DFT-r2SCAN run on germanium (Ge), arsenic-vacancy pair (As_Ge–V_Ge), at the measured lattice, charge -1, atom: As with 3 Ge at 2.48 Å, part of the defect (remark: the ground state's spin is unsure) finished: ground-state partial charge on arsenic from Bader analysis = -0.32 e
DFT-r2SCAN run on gallium monoarsenide (GaAs), gallium-vacancy pair (Ga_As–V_As), charge -1 finished: atoms-in-molecules (AIM) charge of one arsenic atom 3.5 Å from the defect's center = -0.65 e, atoms-in-molecules (AIM) charge of one gallium atom 3.8 Å from the defect's center = 0.41 e, atoms-in-molecules (AIM) charge of one gallium atom 4.1 Å from the defect's center = 0.45 e, atoms-in-molecules (AIM) charge of one arsenic atom 4.4 Å from the defect's center = -0.67 e, atoms-in-molecules (AIM) charge of one arsenic atom 4.5 Å from the defect's center = -0.67 e, atoms-in-molecules (AIM) charge of one arsenic atom 5.1 Å from the defect's center = -0.64 e